Computed values

CaAg2Ga (space group R-3m), (10-10) surface, 5.2 Å film; r2SCAN+D3(BJ) (remark: doubtful); density of states within about 0.2 eV of the Fermi level: 0.483 states/eV per atom
Li2CaAg2P2 (space group R-3m); r2SCAN; density of states within about 0.2 eV of the Fermi level: 0.068 states/eV per atom
TaV5C6 (space group C2/m), (010) surface, 13.3 Å film; HSE06; density of states within about 0.2 eV of the Fermi level: 0.312 states/eV per atom
Pd₅Zn₂Al (100) surface (space group #139), t_film = 10.0 Å; BEEF-vdW; density of states within about 0.2 eV of the Fermi level: 0.352 states/eV per atom
Mo₃Co₂NiSi₃ (space group #156); PBEsol; density of states within about 0.2 eV of the Fermi level: 0.622 states/eV per atom; shear modulus (Hill average): 34.00 GPa; Young's modulus (Hill average): 96.69 GPa; elastic constant C11: 249.4 GPa; elastic constant C12: 197.4 GPa; elastic constant C13: 165.0 GPa
Nb₇Mn₆ (101̄1) surface (space group #166), t_film = 12.6 Å; PBEsol; density of states within about 0.2 eV of the Fermi level: 1.313 states/eV per atom; spin polarisation near the Fermi level: 10.84 %; largest spin moment on one atom: 3.171 μB
Sc₄Ga₂O (100) surface (space group #139), t_film = 8.4 Å; PBEsol; density of states within about 0.2 eV of the Fermi level: 0.841 states/eV per atom
Ba₂Ag (space group #139); HSE06; density of states within about 0.2 eV of the Fermi level: 0.862 states/eV per atom; mean Fermi velocity: 4.413 10⁵ m/s
Ti₂RhN (112̄0) surface (space group #166), t_film = 5.8 Å; HISS; density of states within about 0.2 eV of the Fermi level: 0.541 states/eV per atom
NbMo₂Al₈ (100) surface (space group #12), t_film = 9.1 Å; HSE06; density of states within about 0.2 eV of the Fermi level: 0.361 states/eV per atom
Ba₃Ge₄ (space group #71); r2SCAN; density of states within about 0.2 eV of the Fermi level: 0.490 states/eV per atom
Mg₂YAs₂ (112̄0) surface (space group #164), t_film = 10.7 Å; optB88-vdW; density of states within about 0.2 eV of the Fermi level: 0.455 states/eV per atom
Mn₂CoO₆ (space group #12); rVV10 (remark: not the ground state); density of states within about 0.2 eV of the Fermi level: 0.530 states/eV per atom; spin polarisation near the Fermi level: -26.59 %; largest spin moment on one atom: 2.526 μB
FePt (100) surface (space group #12), t_film = 17.3 Å; rev-vdW-DF2; density of states within about 0.2 eV of the Fermi level: 0.854 states/eV per atom; spin polarisation near the Fermi level: -47.23 %; largest spin moment on one atom: 2.946 μB
CdI2-type TiTe₂, freestanding sheet, 2-layer slab; rev-vdW-DF2; density of states within about 0.2 eV of the Fermi level: 0.485 states/eV per atom
SrRuNiSi₂ (space group #119); HSE06; density of states within about 0.2 eV of the Fermi level: 0.234 states/eV per atom